Simulation summary

r2SCAN+rVV10 gives the ligand transfer F* + BCl3 → Cl* + BFCl2, which hands Cl to a top Al atom (originally bonded to 6 F; already with 2 Cl in place of as many F) on α-AlF3(01-12) at its sixfold-coordinated site (1.92 nm² slab cell) (remark: the product has a lower form) a length of the new Cl-Al bond in the product of 2.10 Å.
r2SCAN+rVV10 predicts that the ligand transfer F* + SiCl2(CH3)2 → Cl* + SiFCl(CH3)2, which hands Cl to a top Al atom (originally bonded to 3 O and 3 F) on fluorinated α-Al2O3 (0001) surface with an F coverage of 15.3 nm⁻² (1.37 nm² slab cell) (remark: a surface atom is also pulled from its site; the product has a lower form) has a length of the new Cl-Al bond in the product of 2.06 Å.